Calculated properties

6-layer MoS$_2$ stacked as AbA BcB CaC AbA BcB AbA (anion sites upper case, cation sites lower case), site letters run upward through the stack, cations lowercase and anions uppercase / r2SCAN+rVV10 (remark: not checked against measurements) / V_2 − V_1 (mean electrostatic potential at each layer's atoms, layers numbered from the bottom): -46.6 mV / charge transfer (CT) in electrons from lower layer 1 to upper layer 2: 1.67 ×10¹² cm⁻² / V_3 − V_2 (mean electrostatic potential at each layer's atoms, layers numbered from the bottom): -55.9 mV / charge transfer (CT) in electrons from lower layer 2 to upper layer 3: 1.76 ×10¹² cm⁻² / V_4 − V_3 (mean electrostatic potential at each layer's atoms, layers numbered from the bottom): -56.4 mV / charge transfer (CT) in electrons from lower layer 3 to upper layer 4: 1.77 ×10¹² cm⁻²
AbA CaC AbA CaC AbA BcB-stacked 6-layer WS$_2$, site letters run upward through the stack, cations lowercase and anions uppercase / optB86b-vdW (remark: not checked against measurements) / V_2 − V_1 (mean electrostatic potential at each layer's atoms, layers numbered from the bottom): 64.0 mV / V_3 − V_2 (mean electrostatic potential at each layer's atoms, layers numbered from the bottom): -56.4 mV / V_4 − V_3 (mean electrostatic potential at each layer's atoms, layers numbered from the bottom): 56.5 mV / V_5 − V_4 (mean electrostatic potential at each layer's atoms, layers numbered from the bottom): -57.4 mV / V_6 − V_5 (mean electrostatic potential at each layer's atoms, layers numbered from the bottom): -64.4 mV
6-layer WSe$_2$ with stacking order AbA-CaC-AbA-BcB-CaC-AbA, site letters run upward through the stack, cations lowercase and anions uppercase / rev-vdW-DF2 (remark: not checked against measurements) / V_2 − V_1 (mean electrostatic potential at each layer's atoms, layers numbered from the bottom): 61.0 mV / V_3 − V_2 (mean electrostatic potential at each layer's atoms, layers numbered from the bottom): -52.2 mV / V_4 − V_3 (mean electrostatic potential at each layer's atoms, layers numbered from the bottom): -53.4 mV / V_5 − V_4 (mean electrostatic potential at each layer's atoms, layers numbered from the bottom): -53.6 mV / V_6 − V_5 (mean electrostatic potential at each layer's atoms, layers numbered from the bottom): -62.2 mV